{"compound": "amorphous In-Zn oxide (In:Zn = 1:5)", "system": "Zn atom (bonded to 4 O; 3.70 Å from the defect) at interstitial H (charge -1; as a hydroxyl; nearest metals Zn at 2.5 Å, Zn at 2.5 Å, Zn at 2.6 Å, Zn at 2.7 Å and In at 2.9 Å)", "method": "LAK on r²SCAN geometries", "remark": "such values missed their lab check; a learned potential made the glass; it may ionize in a larger cell; metals trap two of the electrons, and in HSE06 such forms are almost never as stable as charge +1; includes a lasting rearrangement of the glass", "quadrupole coupling C_Q of ⁶⁷Zn [MHz]": -23.5}
{"compound": "amorphous oxide with a metal composition of In:Ga:Zn = 1:1:2", "system": "Zn atom (bonded to 3 O; to 4 O without the defect; 2.25 Å from the defect) at an O vacancy with one H 3.7 Å away (charge -1; as H on metal; the missing O was bonded to 2 Ga and 1 Zn; the metals nearest to the vacant site are Zn at 1.4 Å, In at 1.9 Å, Zn at 2.3 Å, Ga at 3.0 Å and Zn at 3.3 Å)", "method": "HSE06 on r²SCAN geometries", "remark": "such values missed their lab check; a learned potential made the glass; metals trap two of the electrons, and in HSE06 such forms are almost never as stable as charge +1", "quadrupole coupling C_Q of ⁶⁷Zn [MHz]": 46.7}
{"compound": "Ga-Zn-O in the amorphous phase (Ga:Zn at. ratio 2:1)", "system": "Zn atom (bonded to 3 O; to 4 O without the defect; 2.46 Å from the defect) at an O vacancy holding one H (charge +1; as H on metal; the missing O was bonded to 2 Ga and 2 Zn; nearest metals Ga at 1.7 Å, Ga at 2.2 Å, Zn at 2.5 Å, Zn at 2.5 Å and Zn at 2.9 Å)", "method": "r2SCAN", "remark": "such values missed their lab check; a learned potential made the glass", "quadrupole coupling C_Q of ⁶⁷Zn [MHz]": 54.6, "field-gradient asymmetry η": 0.14}
{"compound": "amorphous oxide with a metal composition of In:Ga:Zn = 2:1:2", "system": "Zn atom (bonded to 4 O; 3.88 Å from the defect) at an O vacancy with one H 2.2 Å away (charge -1; as H on metal; the missing O was bonded to 3 In and 1 Ga; the metals nearest to the vacant site are Ga at 1.6 Å, In at 2.2 Å, In at 2.5 Å, In at 2.5 Å and Ga at 3.4 Å)", "method": "HSE06 on r²SCAN geometries", "remark": "such values missed their lab check; a learned potential made the glass; it may ionize in a larger cell; metals trap two of the electrons, and in HSE06 such forms are almost never as stable as charge +1", "quadrupole coupling C_Q of ⁶⁷Zn [MHz]": 18.0}
{"compound": "In-Zn-O in the amorphous phase (In:Zn at. ratio 1:2)", "system": "Zn atom (bonded to 5 O; to 4 O without the defect; 3.44 Å from the defect) at interstitial H (charge -1; as a hydroxyl; nearest metals Zn at 2.4 Å, In at 2.5 Å, Zn at 2.6 Å, In at 2.7 Å and Zn at 2.7 Å)", "method": "HSE06 on r²SCAN geometries", "remark": "such values missed their lab check; a learned potential made the glass; it may ionize in a larger cell; metals trap two of the electrons, and in HSE06 such forms are almost never as stable as charge +1", "quadrupole coupling C_Q of ⁶⁷Zn [MHz]": 14.3}
{"compound": "Ga-Zn-O in the amorphous phase (Ga:Zn at. ratio 1:5)", "system": "Zn atom (bonded to 5 O at 1.94 to 2.35 Å), defect-free, quenched sample 4", "method": "LAK on r²SCAN geometries", "remark": "such values missed their lab check; a learned potential made the glass", "quadrupole coupling C_Q of ⁶⁷Zn [MHz]": 18.5}
{"compound": "amorphous In-Ga-Zn oxide (In:Ga:Zn = 1:2:1)", "system": "Zn atom (bonded to 4 O at 1.95 to 2.07 Å), defect-free, quenched sample 5", "method": "r²SCAN with semicore states", "remark": "such values missed their lab check; a learned potential made the glass", "quadrupole coupling C_Q of ⁶⁷Zn [MHz]": -21.0}
{"compound": "In-Zn-O in the amorphous phase (In:Zn at. ratio 1:3)", "system": "Zn atom (bonded to 4 O at 1.91 to 1.97 Å), defect-free, quenched sample 7", "method": "LAK on r²SCAN geometries", "remark": "such values missed their lab check; a learned potential made the glass", "quadrupole coupling C_Q of ⁶⁷Zn [MHz]": -15.7}
{"compound": "amorphous oxide with a metal composition of In:Ga:Zn = 1:1:4", "system": "Zn atom (bonded to 4 O; 3.93 Å from the defect) at an O vacancy (charge +2; the missing O was bonded to 1 In and 2 Zn; nearest metals Zn at 1.9 Å, Zn at 2.2 Å, Zn at 2.6 Å, In at 3.0 Å and In at 3.4 Å)", "method": "r2SCAN", "remark": "such values missed their lab check; a learned potential made the glass", "quadrupole coupling C_Q of ⁶⁷Zn [MHz]": -13.8, "field-gradient asymmetry η": 0.84}
{"compound": "amorphous oxide with a metal composition of In:Ga:Zn = 4:1:1", "system": "Zn atom (bonded to 4 O at 1.97 to 2.08 Å), defect-free, quenched sample 5", "method": "LAK on r²SCAN geometries", "remark": "such values missed their lab check; a learned potential made the glass", "quadrupole coupling C_Q of ⁶⁷Zn [MHz]": -13.8}
{"compound": "In-Zn-O in the amorphous phase (In:Zn at. ratio 2:1)", "system": "Zn atom (bonded to 4 O at 1.88 to 2.06 Å), defect-free, quenched sample 8", "method": "r²SCAN with semicore states", "remark": "such values missed their lab check; a learned potential made the glass", "quadrupole coupling C_Q of ⁶⁷Zn [MHz]": -23.3}
{"compound": "In-Zn-O in the amorphous phase (In:Zn at. ratio 1:1)", "system": "Zn atom (bonded to 4 O; 2.88 Å from the defect) at an O vacancy (charge +2; the missing O was bonded to 2 In and 2 Zn; nearest metals In at 2.2 Å, Zn at 2.3 Å, Zn at 2.5 Å, In at 2.7 Å and Zn at 2.9 Å)", "method": "r2SCAN", "remark": "such values missed their lab check; a learned potential made the glass; includes a lasting rearrangement of the glass", "quadrupole coupling C_Q of ⁶⁷Zn [MHz]": 20.9, "field-gradient asymmetry η": 0.07}
{"compound": "Ga-Zn-O in the amorphous phase (Ga:Zn at. ratio 1:2)", "system": "Zn atom (bonded to 4 O at 1.91 to 2.26 Å), defect-free, quenched sample 5", "method": "r²SCAN with semicore states", "remark": "such values missed their lab check; a learned potential made the glass", "quadrupole coupling C_Q of ⁶⁷Zn [MHz]": 34.4}
{"compound": "amorphous oxide with a metal composition of In:Ga:Zn = 10:1:1", "system": "Zn atom (bonded to 4 O at 1.93 to 2.19 Å), defect-free, quenched sample 7", "method": "LAK on r²SCAN geometries", "remark": "such values missed their lab check; a learned potential made the glass", "quadrupole coupling C_Q of ⁶⁷Zn [MHz]": 26.9}
{"compound": "amorphous oxide with a metal composition of In:Ga:Zn = 1:3:2", "system": "Zn atom (bonded to 4 O; 3.23 Å from the defect) at an O vacancy (charge 0; the missing O was bonded to 2 In and 2 Zn; nearest metals Zn at 1.4 Å, In at 1.8 Å, Zn at 2.3 Å, In at 3.1 Å and Zn at 3.2 Å)", "method": "LAK on r²SCAN geometries", "remark": "such values missed their lab check; a learned potential made the glass", "quadrupole coupling C_Q of ⁶⁷Zn [MHz]": 16.3}
{"compound": "amorphous In-Zn oxide (In:Zn = 5:1)", "system": "Zn atom (neighbours O at 1.99, 2.00 and 2.06 Å; H at 1.62 Å; nearest metal In at 3.13 Å; 1.62 Å from the defect) at an O vacancy holding one H (charge +1; as H on metal; the missing O was bonded to 2 In and 1 Zn; nearest metals Zn at 1.9 Å, In at 2.2 Å, In at 2.6 Å, Zn at 2.7 Å and In at 3.3 Å)", "method": "LAK on r²SCAN geometries", "remark": "such values missed their lab check; a learned potential made the glass; includes a lasting rearrangement of the glass", "quadrupole coupling C_Q of ⁶⁷Zn [MHz]": -13.2, "field-gradient asymmetry η": 0.72}
{"compound": "Ga-Zn-O in the amorphous phase (Ga:Zn at. ratio 1:1)", "system": "Zn atom (bonded to 5 O; to 4 O without the defect; 3.96 Å from the defect) at an O vacancy holding two H (charge 0; as two H on metals; the missing O was bonded to 2 Ga and 1 Zn; nearest metals Ga at 1.8 Å, Ga at 2.1 Å, Zn at 2.1 Å, Ga at 3.5 Å and Zn at 3.7 Å)", "method": "r2SCAN", "remark": "such values missed their lab check; a learned potential made the glass", "quadrupole coupling C_Q of ⁶⁷Zn [MHz]": 20.6, "field-gradient asymmetry η": 0.67}
{"compound": "amorphous In-Ga-Zn oxide (In:Ga:Zn = 1:4:1)", "system": "Zn atom (with a share of the trapped electrons; neighbours O at 2.02, 2.04 and 2.04 Å; nearest metal In at 2.57 Å; 2.3 Å from the defect) at interstitial H (charge -1; as a hydroxyl; nearest metals Zn at 2.3 Å, Ga at 2.3 Å, In at 2.5 Å, Ga at 2.8 Å and Ga at 3.0 Å)", "method": "r2SCAN", "remark": "such values missed their lab check; a learned potential made the glass; metals trap two of the electrons, and in HSE06 such forms are almost never as stable as charge +1", "quadrupole coupling C_Q of ⁶⁷Zn [MHz]": -10.1, "field-gradient asymmetry η": 0.43}
{"compound": "Ga-Zn-O in the amorphous phase (Ga:Zn at. ratio 5:1)", "system": "Zn atom (bonded to 5 O at 1.95 to 2.11 Å), defect-free, quenched sample 8", "method": "LAK on r²SCAN geometries", "remark": "such values missed their lab check; a learned potential made the glass; the sign means little, as η is near 1", "quadrupole coupling C_Q of ⁶⁷Zn [MHz]": -12.8}
{"compound": "amorphous oxide with a metal composition of In:Ga:Zn = 2:1:1", "system": "Zn atom (bonded to 4 O at 1.87 to 2.32 Å), defect-free, quenched sample 8", "method": "r²SCAN with semicore states", "remark": "such values missed their lab check; a learned potential made the glass; the sign means little, as η is near 1", "quadrupole coupling C_Q of ⁶⁷Zn [MHz]": 38.0}
{"compound": "amorphous oxide with a metal composition of In:Ga:Zn = 2:1:3", "system": "Zn atom (bonded to 4 O at 1.88 to 2.09 Å), defect-free, quenched sample 7", "method": "r²SCAN with semicore states", "remark": "such values missed their lab check; a learned potential made the glass; the sign means little, as η is near 1", "quadrupole coupling C_Q of ⁶⁷Zn [MHz]": -23.9}
{"compound": "amorphous oxide with a metal composition of In:Ga:Zn = 1:3:6", "system": "Zn atom (bonded to 4 O at 1.91 to 2.08 Å), defect-free, quenched sample 6", "method": "LAK on r²SCAN geometries", "remark": "such values missed their lab check; a learned potential made the glass", "quadrupole coupling C_Q of ⁶⁷Zn [MHz]": -23.1}
{"compound": "amorphous In-Ga-Zn oxide (In:Ga:Zn = 3:1:1)", "system": "Zn atom (bonded to 4 O; 2.68 Å from the defect) at interstitial H (charge +1; as a hydroxyl; nearest metals Ga at 2.4 Å, Zn at 2.4 Å, Zn at 2.7 Å, In at 3.0 Å and In at 3.2 Å)", "method": "HSE06 on r²SCAN geometries", "remark": "such values missed their lab check; a learned potential made the glass; the sign means little, as η is near 1", "quadrupole coupling C_Q of ⁶⁷Zn [MHz]": -28.7}
{"compound": "low-density a-InGaZnO4 (ρ = 5.24 g/cm³)", "system": "Zn atom (bonded to 5 O; to 4 O without the defect; 3.78 Å from the defect) at an O vacancy holding one H (charge -1; as H on metal; the missing O was bonded to 2 In and 1 Zn; nearest metals In at 1.5 Å, In at 1.8 Å, Zn at 2.1 Å, Ga at 3.3 Å and Zn at 3.5 Å)", "method": "LAK on r²SCAN geometries", "remark": "such values missed their lab check; a learned potential made the glass; it may ionize in a larger cell; metals trap two of the electrons, and in HSE06 such forms are almost never as stable as charge +1", "quadrupole coupling C_Q of ⁶⁷Zn [MHz]": -21.6}
{"compound": "amorphous oxide with a metal composition of In:Ga:Zn = 5:1:6", "system": "Zn atom (bonded to 5 O; 3.40 Å from the defect) at interstitial H (charge -1; as H on metal; nearest metals Zn at 1.6 Å, Zn at 1.7 Å, In at 3.1 Å, In at 3.4 Å and Zn at 3.4 Å)", "method": "LAK on r²SCAN geometries", "remark": "such values missed their lab check; a learned potential made the glass; usually not the lowest form at this charge; includes a lasting rearrangement of the glass", "quadrupole coupling C_Q of ⁶⁷Zn [MHz]": -9.5}